[rev-vdW-DF2] single Hf_Si defect 2.5 Å beneath the Si-terminated t-MoSi2(112) surface: height of Hf above the clean surface's top atoms = -2.39 Å, displacement of Hf from the lattice site = 0.15 Å, distance from Hf to the nearest Si = 2.64 Å, distance from Hf to the nearest Mo = 2.69 Å, Bader charge of Hf = 1.23 e, largest displacement of a host atom = 0.42 Å
[LDA] polar orthorhombic (Pca21) ZrO2 with Ga on 6.25% of the cation sites and compensating vacancies on 1.56% of the O sites, (111) film at -1% biaxial strain, one quasi-random Zr30Ga2O63 cell, single domain, axis 1 the long one and 3 along the polarization as counted from fluorite (remark: not checked against measurements; the polar phase is strongly distorted; functionals disagree widely): piezoelectric constant e33 = -1.89 C/m²
[r2SCAN+rVV10] MgCp2 adsorbed on bare Si(100), with buckled dimers (p(2×2)), molecularly adsorbed at 0.85 per nm² (remark: partly dissociated, with a bond stretched by over 18%): deformation energy of the surface = 0.87 eV, deformation energy of the adsorbate = 3.45 eV, interaction energy of the deformed adsorbate and surface = -6.43 eV, nonlocal dispersion term of the adsorption energy = -0.57 eV
[rev-vdW-DF2] CH3OH(a) → CH3(a) + OH(a) at the Si-terminated NiSi2(111) surface (remark: this method missed its lab check): activation barrier from the adsorbed reactant = 0.87 eV, energy of the transition state relative to the gas-phase reactant = 0.39 eV
[r2SCAN+rVV10] amorphous SiOCN with 11% H (modelled as Si40O40N18C10H14), one Xe atom (remark: not checked against measurements; the glass is a bond-switching model): solution energy at the lowest site (from the free gas, negative if bound, median over 5 cells) = -0.40 eV, solution energy at the lowest site with zero-point energy (from the free gas, negative if bound, median over 5 cells) = -0.40 eV
[ωB97X-D3(BJ)] gaseous InCl(OH)2⁻, doublet, anion of: chlorodihydroxoindium: Hirshfeld charge on the In atom = 0.28 e, Hirshfeld charge on the Cl atom = -0.46 e, Hirshfeld charge on each hydroxo ligand = -0.41 e, Hirshfeld spin population on the In atom = 0.72, Hirshfeld spin population on the Cl atom = 0.10, Hirshfeld spin population on each hydroxo ligand = 0.08
[r2SCAN+rVV10 with HSE06 band edges] wurtzite CdSe (space group P63mc), As on Se's site (remark: unreliable, as a larger cell changes the relaxation energy greatly; this method missed its lab check on levels): mean phonon energy (electron capture at charge 0) = 19 meV
[PBEsol] tantalum (Ta) (space group Im-3m), step edge parallel to [1-10] between (110) terraces, no reconstruction, monolayer-high, from the (3 3 -2) vicinal surface with 4.9 Å wide terraces: lowering of the step energy by relaxation (per period) = 429 meV, number of missing neighbours per period (within 3.41 Å, beyond the terraces') = 4, step period = 4.64 Å, step height = 2.32 Å
[scalar-relativistic r2SCAN] two-atom system of uncharged Cs and Lu in free space, lowest electronic state found, unrestricted calculation: expectation value of S² (2.6 Å apart) = 2.06, expectation value of S² (2.8 Å apart) = 2.08, expectation value of S² (3 Å apart) = 2.10, expectation value of S² (3.25 Å apart) = 2.12
[ωB97M-V//ωB97X-D3(BJ)] reaction GeOF(g) → GeF(g) + O(g) (remark: not checked against measurements): bond dissociation energy at 0 K = 3.94 eV
[r2SCAN with a full core hole] amorphous In-Ga-Zn oxide (In:Ga:Zn = 5:1:6), O atom (neighbours In at 2.10 Å (which has 4 O), Zn at 2.14 Å (5 O), In at 2.16 Å (5 O), Zn at 2.24 Å (5 O)), defect-free, quenched sample 2, 1 eV broadening, energy scale calibrated to ZnO's measured peak (remark: not checked against measurements; a learned potential made the glass): peak cross-section of the O K-edge absorption (1st of 2 peaks) = 1.03 Mb, peak cross-section of the O K-edge absorption (2nd of 2 peaks) = 0.81 Mb
[scalar-relativistic ωB97M-V] two-atom system of uncharged Co and Ba in free space, lowest electronic state found, head-on collision, vs. center-of-mass energy (remark: not checked against measurements): distance of closest approach (at 1 eV) = 1.936 Å, distance of closest approach (at 3 eV) = 1.742 Å, distance of closest approach (at 10 eV) = 1.530 Å, distance of closest approach (at 30 eV) = 1.320 Å, distance of closest approach (at 100 eV) = 1.075 Å, distance of closest approach (at 300 eV) = 0.860 Å
[scalar-relativistic CCSD(T)] two-atom system of uncharged Nb and Ta in free space, lowest electronic state found, head-on collision, vs. center-of-mass energy (remark: not checked against measurements): distance of closest approach (at 300 eV) = 0.932 Å, distance of closest approach (at 1000 eV) = 0.702 Å, distance of closest approach (at 3000 eV) = 0.519 Å
[rev-vdW-DF2] β-ditantalum hydride: volume = 12.9 Å³ per atom
[HSE06 on r2SCAN geometries] an extra Zn atom in amorphous In2O3, charge +2, Fermi level at mid-gap, mean over cells' lowest sites (remark: not checked against measurements; a learned potential made the glass): solution energy (against a free Zn atom) = -4.47 eV
[optB88-vdW//rev-vdW-DF2] reaction Mo(C6H6)* → Mo* + C6H6* on Mo/N-terminated β-Mo2N(001) (remark: the same calculation in rev-vdW-DF2 missed its lab check; DFT didn't follow the whole path): activation barrier from the adsorbed reactant = 0.57 eV
[rev-vdW-DF2 on r2SCAN+rVV10 geometries] one Nb atom on free-standing monolayer 1H-WS2 with one W vacancy (remark: the same calculation in r2SCAN+rVV10 missed its lab check): binding energy (at its deepest site, against the free atom, positive if bound) = 14.37 eV, energy relative to an adatom on the pristine sheet (at its deepest site) = -11.95 eV
[optB88-vdW//r2SCAN+rVV10] amorphous Al2O3 with 7.2 OH per nm², CF3COOH adsorbed, 1.11 nm² cell (remark: not checked against measurements; one patch of a glass that a learned potential made; the slab has a lower form): molecular adsorption energy (negative if bound) = -1.39 eV
[r2SCAN] B-tantalum pentoxide (space group C2/c), In_{Ta}: unpaired electrons (charge 0) = 0.0, unpaired electrons (charge -1) = 1, unpaired electrons (charge -2) = 0.0
[r2SCAN on r2SCAN+rVV10 geometries] fluorinated m-HfO2(-111) at a coverage of 18.3 F atoms nm⁻², surface Hf atom (bonded to 3 O and 4 F, and to F of the adsorbate; 2.2 Å below the adsorbate-free surface's top heavy atom) beside reacted F2 (split into 2 × F (on Hf)), adsorption density 0.76 nm⁻² (remark: the surface is metastable, as it has a lower form; other products may be lower): Bader charge of Hf (ground state) = 2.75 e, Bader charge of Hf (with the core hole, counting its charge) = 2.92 e
[r2SCAN ΔSCF on r2SCAN+rVV10 geometries] a-InGaZnO4 (6.9 OH/nm²), Si atom (in C3H9Si; bonded to 3 C, and to O of the surface) of the adsorbed product of the step O-H* + SiMe3(NMe2) → O-SiMe3* + HNMe2, adsorption density 0.86 nm⁻² (remark: not checked against measurements; one small patch, and a learned potential made the glass; the surface is metastable, as it has a lower form; the product may have lower forms): core-level Si 2p3/2 binding-energy shift (relative to Si bonded to N and 3 C in gaseous SiMe3(NMe2)) = -0.67 eV, initial-state part of the Si 2p3/2 shift (relative to Si bonded to N and 3 C in gaseous SiMe3(NMe2)) = 0.13 eV, final-state (screening) part of the Si 2p3/2 shift (relative to Si bonded to N and 3 C in gaseous SiMe3(NMe2)) = -0.80 eV
[r2SCAN+rVV10] polar orthorhombic (Pca21) ZrO2 with Sm on 6.25% of the cation sites and compensating vacancies on 1.56% of the O sites, stress-free, one quasi-random Zr30Sm2O63 cell, single domain, axis 1 the long one and 3 along the polarization as counted from fluorite (remark: not checked against measurements): piezoelectric constant d33 = -3.1 pm/V, piezoelectric constant d31 = -1.7 pm/V, piezoelectric constant d32 = -3.5 pm/V, piezoelectric constant d15 = -2.8 pm/V, piezoelectric constant d24 = 8.6 pm/V, piezoelectric constant d33,f of a clamped film (along c) = -4.79 pm/V
[ωB97M-V/SMD//B3LYP-D4 with no outer waters] [VOCl(OH)2(H2O)]⁻(aq), trigonal bipyramidal, doublet: HOMO energy = -9.163 eV, LUMO energy (may be a diffuse state) = 0.733 eV, continuum solvation energy = -293.3 kJ/mol, dipole moment (about the center of mass) = 6.76 D
[r2SCAN on r2SCAN+rVV10 geometries] bare (111)-oriented rhodium surface, reacted dicobalt hexacarbonyl tert-butylacetylene (split into C10H10Co2O4 (on Rh) and 2 × CO (on Rh)), adsorption density 1.01 nm⁻² (remark: other products may be lower): work function with the adsorbate = 5.54 eV
[r2SCAN+rVV10] Ru (0001), bare, tetrakis(dimethylamido)hafnium adsorbed on a full inhibitor layer of 3-hexyne (bound by hexyne → C6H9* + ½ H2; 3.2 per nm²), less one molecule per cell,, 1.57 nm² surface unit cell (remark: not checked against measurements; a better pose may have been missed): molecular adsorption energy (negative if bound) = -0.70 eV
[PBEsol on rescaled r2SCAN geometries] copper (Cu) (space group Fm-3m), complex of an interstitial C atom and a substitutional F_Cu defect, 108 atoms in the defect-free supercell (remark: not checked against measurements; only an order of magnitude, with no vibrational entropy): log10 of the equilibrium pairing constant (the pairs' concentration over the product of the lone atoms', all per host atom, in dilute solution at 100 °C) = 2.8, log10 of the equilibrium pairing constant (the pairs' concentration over the product of the lone atoms', all per host atom, in dilute solution at 400 °C) = 1.6
[harmonic transition-state theory on r2SCAN+rVV10//rev-vdW-DF2] AlH2Cl* → AlHCl* + H* on the Al-terminated θ-CuAl2(001) surface (remark: the same calculation in rev-vdW-DF2 missed its lab check on barriers): log10 of the forward rate constant in s⁻¹ (200 °C) = 6.9, log10 of the forward rate constant in s⁻¹ (300 °C) = 8.0, log10 of the forward rate constant in s⁻¹ (400 °C) = 8.7, log10 of the backward rate constant in s⁻¹ (300 °C, per site at unit coverages) = 10.5, log10 of the reaction probability per collision from the gas (300 °C) = 0.0
[CCSD(T)//ωB97X-D3(BJ)] gas-phase EI fragmentation SiH2F2 + e⁻ → [SiHF2]⁺ + H + 2e⁻ (remark: not checked against measurements): thermochemical threshold energy at 0 K = 12.46 eV
[DD-PBE0 on HSE06 geometries] 4H-silicon carbide, C_{i}–N_{i} pair, 4H polytype, charge 0, spin 1/2, about C1 symmetry, nucleus: Si with 4 C at 1.85 to 1.90 Å, 2.76 Å from the atom with the most spin (remark: this charge is never the stable one): net spin on the atom (in its Voronoi cell) = 0.041 electrons
[RPBE//rev-vdW-DF2] CH3NH* → CH3* + NH* on the Si-terminated C49-TiSi2(021) surface (a < c < b) (remark: not checked against measurements): reaction energy (each species adsorbed separately) = -0.47 eV
[ωB97M-V//ωB97X-D3(BJ)] gaseous CrCp⁻, anion of: (cyclopentadienyl)chromium: ground-state spin multiplicity = 7
[HISS] c-indium oxide, P_{O}, total magnetic moment 1 μB for q = +4 and 0 μB for q = +3 (remark: it has rearranged away from the named sites; one charge is never the lowest (negative U); one vibration describes it poorly; such values missed their lab check): Huang Rhys factor (charge +4, from the geometry of charge +3) = 52, effective phonon energy (charge +4, along the +4/+3 configuration coordinate) = 21 meV, Huang Rhys factor (charge +3, from the geometry of charge +4) = 53, effective phonon energy (charge +3, along the +4/+3 configuration coordinate) = 16 meV, emission width at 0 K (electron capture at charge +4) = 0.32 eV